Computed values

Task: estimate the SevenNet-0 (machine-learned potential) result for orthorhombic Cr2NiAu3Pd2 (Fmmm).
Answer: Debye temperature (elastic) 218.4 K

Q: What does PET-OMat-S (machine-learned potential) give for In2GaAl2Sb5 (Imm2)?
A: The Debye temperature (elastic) is 224.1 K.

Task: estimate the r2SCAN result for tetragonal BeInAlTe4 (I-4).
Answer: Debye temperature (elastic) 216.0 K

Q: What does HSE06 give for Mg2HgN2 (C2/m)?
A: The Debye temperature (elastic) is 329.8 K.